{"formula": "Zr5Ga2Sb", "sg": "Fmmm", "case": "neutral Ga-on-Sb antisite, 32-atom cell, from the pure elements", "xc": "PBEsol", "ΔE_f [eV]": 1.17}
{"formula": "alpha-Bi2O3", "sg": "P21/c", "expt.": "band gap 2.8 eV (α, monoclinic)", "xc": "evGW@r²SCAN", "calculated energy gap [eV]": 3.21}
{"formula": "VIr2Te3Se3", "sg": "Cm, No. 8", "xc": "PBEsol", "E_form [eV per atom]": -0.34}
{"formula": "Nb4Ru4CN3", "sg": "I4mm, No. 107", "xc": "PBEsol", "bulk modulus K [GPa]": 307}
{"formula": "rock-salt neptunium monophosphide", "case": "Se(P) defect, 12.5% Se", "xc": "BEEF-vdW", "density of states N(E) averaged over approximately E_F ± 0.4 eV [states/eV per atom]": 2.562, "spin polarization near the Fermi level [%]": 87.84, "M_tot per cell [μB]": 31.01, "largest on-site spin moment [μB]": 3.700}
{"formula": "SnGe4(100) slab", "sg": "I41/a, No. 88", "case": "9.2 Å film, hydrogen-capped", "xc": "HSE06", "calculated minimum vertical band gap [eV]": 2.219}
{"formula": "CsGdSe2", "sg": "R-3m, No. 166", "xc": "HISS", "volume per atom [Å^3/atom]": 33.1}
{"formula": "SrGaAlSe4", "sg": "P4/nbm", "case": "(101) surface, 4.8 Å film", "xc": "BEEF-vdW", "E_vac − E_VBM [eV]": 5.83}
{"formula": "CsAlSe2(110) slab", "sg": "Ama2, No. 40", "case": "13.8 Å film", "xc": "N12-SX", "E_vac − E_CBM [eV]": 2.05}
{"formula": "TaFeGe", "sg": "P63mc, No. 186", "xc": "PBEsol", "E_form [eV per atom]": -0.32}
{"formula": "Ta2W", "sg": "Cmcm", "xc": "r²SCAN", "a [Å]": 3.247, "b-axis length [Å]": 13.72, "c-axis length [Å]": 4.637, "calculated density [g/cc]": 17.55, "⟨d_NN⟩ [Å]": 2.750, "shortest interatomic distance [Å]": 2.737}
{"formula": "CdSnSb2", "sg": "I-42d", "case": "(110) surface, 4.6 Å film", "xc": "PBEsol", "E_surf [J/m²]": 0.40}
{"formula": "NiAl2O4 (nickel aluminate)", "sg": "I41/amd, No. 141", "case": "Hf(Al) defect, 1 in 8", "xc": "PBEsol", "remark": "doubtful", "substitution energy E_sub [eV]": -0.52}
{"formula": "Sr2Ca4La", "sg": "P3m1, No. 156", "xc": "PBEsol", "E_form [eV per atom]": 0.06}
{"formula": "RuB (ruthenium monoboride)", "sg": "P63/mmc, No. 194", "case": "(10-10) face, 7.4 Å film", "xc": "HSE06", "calculated energy gap [eV]": 0.00}
{"formula": "Sc5Si3(101) slab", "sg": "I4/mcm, No. 140", "case": "11.9 Å film", "xc": "r²SCAN+rVV10", "density of states N(E) averaged over approximately E_F ± 0.2 eV [states/eV per atom]": 0.941}